Computed values

r2SCAN ΔSCF on r2SCAN+rVV10 geometries run on bare Ru(0001) slab, C atom (in C9H15Pt; bonded to 3 H and Pt; one of 3 alike) of the adsorbed product of the step Pt(MeCp)Me3 → C9H15Pt* + H* (Pt(MeCp)Me3 dissociates at a C-H bond of the ring's methyl), 0.99 nm⁻² coverage (remark: not checked against measurements; the product may have lower forms) finished: initial-state part of the C 1s shift (relative to C bonded to 3 H and Pt in gaseous Pt(MeCp)Me3, after adding the adsorbate-free surface's work function) = 2.21 eV
r2SCAN ΔSCF on r2SCAN+rVV10 geometries run on amorphous Al2O3 with 7.2 OH groups/nm², C atom (bonded to H and 2 C; one of 5 alike) of intact adsorbed benzaldehyde, 0.90 nm⁻² coverage (remark: not checked against measurements; one small patch, and a learned potential made the glass; the surface is metastable, as it has a lower form) finished: initial-state part of the C 1s shift (relative to C bonded to H and 2 C in gaseous benzaldehyde, 1.39 and 1.39 Å from its heavy neighbours) = 0.77 eV
r2SCAN ΔSCF on r2SCAN+rVV10 geometries run on bare Cu(111), C atom (bonded to 3 H and C) of intact adsorbed EtSH, coverage 1.14 per nm² (remark: not checked against measurements) finished: initial-state part of the C 1s shift (relative to C bonded to 3 H and C in gaseous EtSH, after adding the adsorbate-free surface's work function) = 1.13 eV
r2SCAN ΔSCF on r2SCAN+rVV10 geometries run on bare Ir(111) slab, C atom (bonded to 3 C and Ru; one of 2 alike) of intact adsorbed Ru(EtCp)2, 0.98 nm⁻² coverage (remark: not checked against measurements; partly dissociated, with a bond stretched by over 18%; at best metastable, as a reacted form is lower) finished: initial-state part of the C 1s shift (relative to C bonded to 3 C and Ru in gaseous Ru(EtCp)2, after adding the adsorbate-free surface's work function) = 2.37 eV
r2SCAN ΔSCF on r2SCAN+rVV10 geometries run on pristine TiN (100) facet, C atom (in C2H6N; bonded to 3 H and N; one of 2 alike) of the adsorbed product of the step HfCp(NMe2)3 → Hf(C5H5)(NMe2)2* + NMe2*, 0.86 nm⁻² coverage (remark: not checked against measurements; the program warned about the relaxation's electronic state; the product may have lower forms) finished: initial-state part of the C 1s shift (relative to C bonded to 3 H and N in gaseous HfCp(NMe2)3, after adding the adsorbate-free surface's work function) = -0.01 eV